DFT results

Within r²SCAN, In2BiSb in P-4m2, No. 115 is found to have a mean atomic volume of 36.9 Å³ per atom.
Within MS0, HfNb2RuN4 in P3m1, No. 156 is found to have a formation energy of -0.69 eV atom⁻¹.
ordered LiNi2As1.5P0.5 in Amm2, No. 38 was studied in r²SCAN, where its DOS within ~0.4 eV of EF equals 0.544 states/eV per atom, its Hill-averaged shear modulus GH equals 24.17 GPa, its Young's modulus (Voigt–Reuss–Hill average) equals 66.90 GPa, its maximum zone-centre phonon frequency ω_max of the modelled cell equals 366.8 cm-1, its E_mix (ref. LiNi2P2 and LiNi2As2, both I4/mmm) equals 6.437 meV/atom and its Poisson's ratio (Hill) equals 0.384.
Within vdW-DF-cx, MgLaPtAu in R3m is found to have a mean atomic volume of 22.0 Å³ per atom.
Within GGA-PBEsol, Zr2MoAu in P4/mmm is found to have a formation energy of -0.36 eV atom⁻¹.
ordered W2Si0.25Ge0.75 in P422, No. 89 was studied in HSE, where its mean atomic volume equals 14.9 Å³ per atom.
ZrTaSeTe3 in P3m1 was studied in HISS+SOC, where its computed band gap equals 0.00 eV.
Within PET-OMat-S+D3(BJ) (machine-learned potential), Al5BN6 in P31m, No. 157 (+1% [0001] uniaxial strain) is found to have a strain energy per atom of 1.098 meV/atom and a longitudinal stress in uniaxial tension (+) or compression (−) of 3.699 GPa.
TaNi2Al in Fm-3m (+1% biaxial strain in the (001) plane) was studied in r²SCAN, where its mean atomic volume equals 13.1 Å³ per atom.
Within GGA-PBEsol, TaIrSn in F-43m, No. 216 is found to have a minimum optical phonon frequency ω_min at the Γ point (imaginary modes negative) of 160.2 cm-1, a ⟨ε∞⟩ of 18.49, an average κL at 300 K of 20.30 W/(m K), a lattice thermal conductivity (κxx + κyy + κzz)/3 at 300 K with one isotope per element of 20.69 W/(m K), a directionally averaged long-wavelength refractive index of 4.300 and an optical birefringence (extraordinary minus ordinary) of 0.000.
Cs2KIrH6 in Fm-3m, No. 225 was studied in vdW-DF2, where its Hill-averaged shear modulus GH equals 13.97 GPa, its Young's modulus (Voigt–Reuss–Hill average) equals 35.64 GPa, its elastic stiffness c11 equals 40.36 GPa, its elastic stiffness c12 equals 19.57 GPa and its elastic stiffness c44 equals 17.02 GPa.
Within r²SCAN, ordered Mg0.25Cd0.75S0.75Se0.25 in P3m1, No. 156 (under 3 GPa) is found to have a minimum optical phonon frequency ω_min at the Γ point (imaginary modes negative) of 29.14 cm-1.